Calculated properties

Task: estimate the HSE06//r²SCAN+rVV10 result for hydroxylated wurtzite ZnO(0001) with 5.6 nm⁻² bridging OH, dosed to an adsorbed HF coverage of 0.9 nm⁻² (1.08 nm^2 surface supercell) (remark: a rebuilt layer, which a real surface needn't reach; the polar slab has an unscreened field).
Answer: E_vac(modified) − E_vac(unmodified), each relative to the potential deep in the slab 1.05 eV

Task: estimate the r²SCAN+rVV10 result for HBr/Ge(100) at a coverage of 1.6 HBr per nm², starting from the clean p(2×2) buckled-dimer surface (1.28 nm^2 surface supercell) (remark: this method missed its lab check on level shifts).
Answer: E_vac(modified) − E_vac(unmodified), each relative to the potential deep in the slab 0.41 eV

Task: estimate the HSE06//r²SCAN+rVV10 result for F-terminated MgO(111) (initial bridging fluorine coverage 13.1 nm⁻²) with 4.4 O per nm² exchanged for 2 F each (0.92 nm^2 surface supercell) (remark: a rebuilt layer, which a real surface needn't reach).
Answer: E_vac(modified) − E_vac(unmodified), each relative to the potential deep in the slab 0.22 eV

Task: estimate the rev-vdW-DF2//r²SCAN+rVV10 result for initially bare AlN(10-10), after replacing 2.2 N per nm² by 3 Br each (0.93 nm^2 surface supercell).
Answer: E_vac(modified) − E_vac(unmodified), each relative to the potential deep in the slab 1.25 eV

Q: What does HSE06//r²SCAN+rVV10 give for Cl-adsorbed Si(100) (θ = 10.2 Cl/nm², clean starting surface: p(2×2), buckled dimers) (1.18 nm^2 surface supercell) (remark: a rebuilt layer, which a real surface needn't reach; r2SCAN+rVV10 missed its lab check on level shifts)?
A: The E_vac(modified) − E_vac(unmodified), each relative to the potential deep in the slab is 0.83 eV.

Task: estimate the r²SCAN+rVV10 result for amorphous HfO2 with 6.7 OH per nm², after adsorbing 5.0 HF per nm² (1.20 nm² cell) (remark: a rebuilt layer, which a real surface needn't reach; one patch of a glass that a learned potential made).
Answer: E_vac(modified) − E_vac(unmodified), each relative to the potential deep in the slab 0.60 eV

Q: What does RPBE//r²SCAN+rVV10 give for the F-terminated α-cristobalite SiO2(101) surface (4.9 F/nm²) after adsorption of 2.5 HF molecules per nm² (1.63 nm^2 surface supercell) (remark: a rebuilt layer, which a real surface needn't reach)?
A: The E_vac(modified) − E_vac(unmodified), each relative to the potential deep in the slab is 0.12 eV.

Q: What does rev-vdW-DF2//r²SCAN+rVV10 give for a rearranged form of fluorinated monoclinic ZrO2(-111), with F, after replacing 1.5 O per nm² by 2 F each (1.33 nm² cell) (remark: a rebuilt layer, which a real surface needn't reach)?
A: The E_vac(modified) − E_vac(unmodified), each relative to the potential deep in the slab is -0.45 eV.

Q: What does RPBE//r²SCAN+rVV10 give for (111)-oriented bixbyite In2O3 with 10.1 oxygen atoms per nm² of its clean surface exchanged for fluorine at 2 F per O (1.78 nm^2 surface supercell) (remark: a rebuilt layer, which a real surface needn't reach)?
A: The E_vac(modified) − E_vac(unmodified), each relative to the potential deep in the slab is 1.31 eV.

Task: estimate the r²SCAN+rVV10 result for (10-10)-oriented β-Si3N4 whose initially bare surface has lost 2 N and gained 3 O at each of 3.0 sites per nm² (1.32 nm^2 surface supercell) (remark: a rebuilt layer, which a real surface needn't reach; this coverage is unstable against its neighbours, or a lower structure was missed).
Answer: E_vac(modified) − E_vac(unmodified), each relative to the potential deep in the slab -0.26 eV

Task: estimate the HSE06//r²SCAN+rVV10 result for F-doped monolayer MoS2, F substituting for S at 11.5 nm⁻² (1.40 nm^2 surface supercell).
Answer: E_vac(modified) − E_vac(unmodified), each relative to the potential deep in the slab -0.50 eV

Task: estimate the r²SCAN+rVV10 result for anatase TiO2(101) with 0.9 HCl per nm² adsorbed on the clean surface (1.16 nm^2 surface supercell).
Answer: E_vac(modified) − E_vac(unmodified), each relative to the potential deep in the slab 0.28 eV